{"formula": "Y4AuAl3", "sg": "No. 123", "xc": "rev-vdW-DF2", "near-Fermi-level density of states (DOS, window half-width ≈ 0.2 eV) [states/eV per atom]": 0.686}